According to LDA on rescaled PBEsol geometries, a kink in the A-type step on the (111) surface of Pt (platinum) [Fm-3m] (unreconstructed, from the vicinal (659) surface with kinks 9.7 Å apart and terraces 9.1 Å wide) (remark: the same calculation in r2SCAN+rVV10 missed its lab check) has an E_kink of 198 meV, an estimated mean kink–kink distance for noninteracting thermal kinks at T = 25 °C of 300 nm, an estimated mean kink–kink distance for noninteracting thermal kinks at T = 200 °C of 18 nm and an estimated mean kink–kink distance for noninteracting thermal kinks at T = 400 °C of 4.5 nm.
At the PBEsol level, a kink in the step along [1-11] on the (110) surface of W [Im-3m] (unreconstructed, from the vicinal (15 10 -3) surface with kinks 10.0 Å apart and terraces 8.8 Å wide) (remark: not checked against measurements; depends on the convention for the step's length, here its perpendicular projection) shows an energy to form one of the step's two kinds of kink of 605 meV.